Simulation summary

Formula, System, Method, Remark, Result
gaseous HfCl4, name: hafnium tetrachloride, binary-encounter-Bethe (BEB) theory on Hartree-Fock orbitals with an ωB97M-V threshold, not checked against measurements; Hartree-Fock's electronic state may differ from DFT's, "k_ion (Maxwellian electrons, kBT = 2 eV) 1.9e-16 m³/s; k_ion (Maxwellian electrons, kBT = 3 eV) 2.2e-15 m³/s; k_ion (Maxwellian electrons, kBT = 5 eV) 1.8e-14 m³/s; k_ion (Maxwellian electrons, kBT = 10 eV) 1e-13 m³/s"
"polar o-phase HfO2 with Zr replacing 50% of the cations plane by plane, in adjacent cation planes normal to its b axis", "stress-free Hf16Zr16O64 supercell, lowest-barrier unconstrained polarization reversal pathway found in 32 f.u.", DFT (PBEsol), not checked against measurements, "transition-state energy for polarization switching, relative to the initial polar state 58.1 meV per formula unit"
TaCp(CO)3 adsorbed on Si-terminated TaSi2(10-12), -, rev-vdW-DF2, this method missed its lab check; the surface itself rearranges, "formation energy relative to Ta(s), CH4(g), H2O(g) and H2(g) 8.76 eV"
adlayer of IrCp on Al/Ir-terminated IrAl(110), simulation cell of 1.79 nm² in the surface plane, RPBE//rev-vdW-DF2, not checked against measurements, "mean formation energy per adsorbate at 0.6 per nm², against Ir(s), CH4(g) and H2(g) 6.43 eV; mean formation energy per adsorbate at 1.1 per nm², against Ir(s), CH4(g) and H2(g) 6.40 eV; mean formation energy per adsorbate at 1.7 per nm², against Ir(s), CH4(g) and H2(g) 6.48 eV; mean formation energy per adsorbate at 2.2 per nm², against Ir(s), CH4(g) and H2(g) 6.53 eV; mean formation energy per adsorbate at 2.8 per nm², against Ir(s), CH4(g) and H2(g) 6.79 eV; mean formation energy per adsorbate at 3.4 per nm², against Ir(s), CH4(g) and H2(g) 7.03 eV"
a shorted capacitor of polar (Pca21) Hf0.5Zr0.5O2 (001) between Pd(111) electrodes, "8 cation planes thick, ordered alloy, fcc Pd strained to fit the film, abrupt single-domain model, polarization counted from cubic fluorite", PBEsol on r2SCAN+rVV10 geometries, the same calculation in r2SCAN+rVV10 missed its lab check; the electrode is strained by up to 5.4%; includes any change in the interface's bonding, change in the interfacial barrier EC − EF on ferroelectric switching (P away from minus toward the electrode) -0.31 eV
Si substituting for Co at the coincidence interface of Si-terminated CoSi2(111) with Ru(0001), "a single antisite atom per 0.86 nm², 7:13 in-plane cell ratio, misoriented by 5.2°, Ru strained 2%/2%", DFT (r2SCAN), "not checked against measurements; an idealized interface, with no sites tried inside the Ru; the conductor would break within itself first", free-surface segregation energy from a substitutional site in bulk CoSi2 (negative if bound) (antisite atom on the Ru fracture surface) -1.08 eV
second transition state in the aqueous cleavage of the Si-N bond of Si(NH2)3-N(SiH3)2 (a cluster model of silicon nitride) by water (helped by F⁻), "3 further explicit waters, etchant at 1 mol/L, associative path; at this point: Si-N breaks and 2 H transfers", B3LYP-D4/C-PCM, -, d(Si–N) for the bond to the leaving group 2.066 Å; abs(ν_imag) 153 cm⁻¹
aqueous equilibrium [Fe(CN)5(H2O)]²⁻ + CN⁻ ⇌ [Fe(CN)6]³⁻ + H2O, "ligand, in any protonation state: cyanide", ωB97M-V/SMD//B3LYP-D4 with 12 explicit outer waters, this method missed its lab check; the method's mean absolute error on like measurements is 1.8 log units, common logarithm of the equilibrium binding constant at 25 °C 6.8; ΔG° of reaction at 25 °C -38.6 kJ mol⁻¹
low-density a-InGaZnO4 model with ρ = 5.24 g·cm⁻³, "O atom (bonded to 1 In, 1 Ga and 1 Zn; 3.78 Å from the defect) at interstitial H (charge +1; as a hydroxyl; nearest metals Zn at 2.7 Å, Zn at 2.7 Å, Zn at 2.7 Å, Zn at 3.5 Å and In at 3.8 Å)", DFT (r2SCAN), such values missed their lab check; a learned potential made the glass, oxygen-17 quadrupolar coupling C_Q 4.72 MHz; electric field gradient asymmetry parameter 0.61
uncovered (111) face of rhodium, "Mo atom (bonded to 6 F, and to Rh of the surface) of intact adsorbed MoF6, at a coverage of 1.01/nm²", r2SCAN ΔSCF on r2SCAN+rVV10 geometries, "its lab check passed, but had no case like this; its calibration, in a metal, may not carry over; less sure for a transition metal in a compound", molybdenum 3d5/2 electron binding energy below the Fermi level after calibration against a single experimental peak 230.87 eV
Al(CH3)3* dissociation into Al(CH3)2* and CH3* on Cu(111), -, r2SCAN+rVV10//rev-vdW-DF2, this method puts whole depositions too far uphill, "reaction energy relative to isolated adsorbed species, without coadsorbate interactions -0.01 eV"
"unsaturated bond on a Ga atom bonded to three As atoms, close to the interface of Al2O3 on In0.5Ga0.5As(110)", "d = 1.1 Å into In0.5Ga0.5As, measured from interface 1 (Al2O3 on the upper (110) face of In0.5Ga0.5As)", HISS, one site in one model; a charge may be bound only by the small cell; the same calculation in HSE06 failed its lab check on Si and SiC, effective U for charge state 0 -0.11 eV